Calculated properties

Crystal  Symmetry  Case  Method  Remark  Result  experiment
SnF4  I4/mmm, #139  2D sheet, N = 2 layers  DFT (LDA)  -  ionization energy 10.98 eV  -
Mn3Ge  P6_3/mmc, #194  (0001) surface plane, film thickness 8.2 Å  SevenNet-l3i5 (machine-learned potential)  -  surface energy 1.77 J/m²  -
Mg2SiO4  P-3m1, #164  nitrogen-on-oxygen substitution (N_O) (site 1 of 2), 1 of 24 replaced  DFT-PBE  doubtful: it includes the strain energy of another functional's geometry  substitution energy 5.69 eV  -
Mo3CP2  R32, #155  boron-on-carbon substitution (B_C), 1 of 4 replaced  DFT (LDA)  -  density of states within about 0.4 eV of the Fermi level 0.416 states/eV per atom  -
L10 NiPt  -  (101) surface plane, film thickness 8.7 Å  DFT-PBE  -  mean distance to the nearest neighbour 2.621 Å; distance between the film's outermost nuclei 6.495 Å; shortest distance between two atoms 2.614 Å  -
wurtzite AlN  -  -  HSE06+D3(BJ)-ATM  -  calculated smallest direct gap 5.537 eV  band gap 6.2 eV (wurtzite, 300 K, direct)
ferroelectric LiTaO3  R3c, #161  neutral hydrogen interstitial (H_i), 40-atom simulation cell, with respect to the elemental phases  SevenNet-0 (machine-learned potential)  -  formation energy 0.21 eV  -
ordered Ge1.5Si1.5N4  R3, #146  neutral native germanium interstitial (Ge_i), 28-atom simulation cell, with respect to the elemental phases  DFT-PBEsol  -  formation energy 8.11 eV  -
rhombohedral Bi  R-3m  (10-11) surface, 15.1 Å film  PBE+D4  doubtful  density of states within about 0.2 eV of the Fermi level 0.162 states/eV per atom  -
ordered Sb2Se1.5Te1.5  P-1, #2  neutral missing selenium atom (v_Se) (3-fold site), 30 atoms/cell  HSE06@PBE  -  calculated widest gap near the Fermi level 0.366 eV; calculated gap between filled and empty levels 0.366 eV  undoped Sb2Se1.5Te1.5 (alloy): optical gap 0.09 eV (optical properties)
Ta3Nb2WC6  P-62m, #189  -  DFT (r2SCAN)  -  formation energy -0.25 eV per atom  -
Sn5SiGe6  P3m1, #156  arsenic-on-germanium substitution (As_Ge) (site 5 of 6), doped with 5.56% arsenic  DFT-PBEsol  doubtful  net spin moment of the cell 0.327 μB; largest spin moment on one atom 0.013 μB  -
NiZnSn2  P-3m1  (10-10) surface, 14.4 Å film  DFT-PBEsol  -  work function 4.39 eV  -
Ga-I  -  (010) surface plane, film thickness 15.3 Å  DFT-PBEsol  -  density of states within about 0.2 eV of the Fermi level 0.540 states/eV per atom  -
ordered GaTe0.5S0.5  R3m, #160  2D sheet, N = 4 layers  PBEsol+D3  doubtful  ionization energy 5.56 eV  -
RuNiAl3  I4mm, #107  (100) surface plane, film thickness 10.7 Å  DFT-PBE  doubtful: it includes the strain energy of another functional's geometry  surface energy 2.24 J/m²  -